| Crystal | Symmetry | Case | Theory | Remark | Surface formation energy [J/m²] |
|---|---|---|---|---|---|
| BaSrCrO4 | P21/m | (100) surface, 11.1 Å film | SevenNet-0 (machine-learned potential) | - | 0.5 |
| TiCo4Ge6 | I-42m | (100) surface, 9.1 Å film | DFT (LDA) | doubtful: it includes the strain energy of another functional's geometry | 2.3 |
| InAl₂(11-20) surface | P-3m1 | 6.0 Å film | DFT (LDA) | - | 0.7 |
| AcZnAsO(101) surface | P4/nmm | 7.6 Å film | DFT-PBEsol | - | 0.8 |
| Mo₃IrPt₂(100) surface | P2/m | 9.7 Å film | DFT-PBEsol | - | 2.7 |
| Ba₂SbSnP(100) surface | P2₁/m | 22.1 Å film | DFT (LDA) | - | 0.4 |
| MgCdZnSe₃(11-20) surface | P3m1 | 8.3 Å film | HISS | doubtful: it includes the strain energy of another functional's geometry | 0.4 |
| La₂Zr₃Zn₂(11-20) surface | R3m | 12.7 Å film | DFT-r2SCAN | - | 1.2 |
| alpha-UO₃(10-10) surface | P-3m1 | 16.3 Å film | PBEsol+U | doubtful: it includes the strain energy of another functional's geometry | 0.6 |
| La₂Sb(001) surface | Pnma | 21.0 Å film | DFT-HSE06 | doubtful: it includes the strain energy of another functional's geometry | 0.8 |
| NbIr₂(001) surface | I4₁/amd | 12.0 Å film | N12 | doubtful: it includes the strain energy of another functional's geometry | 3.1 |
| double perovskite Sr₂IrCuO₆(100) surface | - | 10.6 Å film | SevenNet-0 (machine-learned potential) | not the ground state | 0.7 |
| CoPt(11-20) surface | R3m | 6.7 Å film | DFT-r2SCAN | - | 2.0 |
| Ti₂GeO₆(010) surface | C2/c | 12.3 Å film | MACE-MPA-0 (machine-learned potential) | - | 1.4 |
| Ti₃Ir₂Pt(110) surface | P4/mmm | 8.1 Å film | rev-vdW-DF2 | doubtful: it includes the strain energy of another functional's geometry | 2.5 |
| Mo5Ir4Ni | P4/mmm | (110) surface, 7.7 Å film | DFT-HSE06 | doubtful: it includes the strain energy of another functional's geometry | 3.3 |
| VHfTaC₃(110) surface | I4mm | 6.6 Å film | DFT-PBEsol | - | 1.5 |
| LaRuFeSi2 | I-4m2 | (100) surface, 4.1 Å film | DFT-PBEsol | - | 2.0 |
| Cs₂PbBr₄(100) surface | C2/m | 6.2 Å film | HISS+SOC | doubtful: it includes the strain energy of another functional's geometry | 0.1 |
| C54 TiGe2 | Fddd | (001) surface, 4.4 Å film | WC | doubtful: it includes the strain energy of another functional's geometry | 1.5 |
| TiVO₄(010) surface | P2₁/m | 7.3 Å film | HISS | doubtful: it includes the strain energy of another functional's geometry | 0.6 |
| CoCu₂Al₂(110) surface | I4mm | 8.4 Å film | DFT-PBEsol | - | 1.5 |
| Ti2Ta | P6/mmm | (10-11) surface, 4.5 Å film | DFT-r2SCAN | doubtful: the cells may differ in a second way, such as a distortion that only some of them made, so their differences needn't come from the stated change | 2.2 |
| TiCoPtGa | I-4m2 | (100) surface, 7.7 Å film | DFT-r2SCAN | - | 2.3 |